First-principles data

| Compound | Space group | Case | Method | Result | experimental value |
|---|---|---|---|---|---|
| TaMoN2(11-20) surface | P63/mmc | 7.3 Å thick layer | PET-OMat-S (machine-learned potential) | surface energy 2.37 J/m² | - |
| zinc-blende gallium(III) arsenide(110) surface | F-43m | 6.1 Å thick layer | PBE | electron affinity 4.66 eV | electron affinity = 4.07 eV (single crystal, (110) face, photoelectric threshold minus gap) |
| MgZnO2 | P-4m2 | N substituting for O, 1 in 16 | HSE06@PBE | theoretical gap between filled and empty levels 1.905 eV; net spin moment of the cell 1 μB; largest spin moment on one atom 0.250 μB | - |
| ordered Si0.5Ge0.25Sn0.25(11-20) surface | R3m | H-terminated 4.1 Å slab | PBE | electron affinity 3.00 eV | - |